an O vacancy holding one H in amorphous InGaZnO4 of low density (5.24 g/cm³), Fermi level at the conduction band minimum, against ½O2 and ½H2 / HSE06 (relaxed in HSE06) (remark: a learned potential made the glass; not checked against measurements; some of its traps are shallow in r2SCAN, and may ionise in a larger cell) / standard deviation over sites of the formation energy (charge -1) 0.51 eV